Calculated properties

Calculations on monoclinic InScN2 in C2/m, no. 12 with PET-OMAD-S (machine-learned potential) (remark: without LO-TO splitting) yield an ω_max(Γ) of 574 1/cm.
Calculations on cubic ZnPb3 in Fm-3m, no. 225 with LAK yield a density of states within about 0.2 eV of the Fermi energy of 0.469 states/eV per atom and an average electron speed at the Fermi level of 10.43 10⁵ m/s.